When S on C's site next to interstitial C in 4H-SiC [P63mc] is calculated with HSE06 hybrid DFT (remark: S_C–C_i(+3) is lower with its parts further apart; the host may rearrange around S_C–C_i(+3); S_C–C_i(+2) is lower with its parts further apart), the transition level above valence band (+3/+2) is 0.51 eV and the transition level below conduction band (+3/+2) is 2.63 eV.

When a uranium-on-lead antisite defect (U$_{Pb}$) in lead uranium oxide PbUO$_4$ [Pbcm] is calculated with r2SCAN with HSE06 band edges (remark: further charges may be stable), the transition level above valence band (+1/-1) is 1.83 eV, the transition level below conduction band (+1/-1) is 1.30 eV, the transition level above valence band (-1/-2) is 1.99 eV and the transition level below conduction band (-1/-2) is 1.15 eV.